Computed values

## Cs5AgP2 (P63/mmc)
DFT-HSE06 results
calculated lowest direct bandgap: 1.17 eV
calculated Eg^SOC: 0.79 eV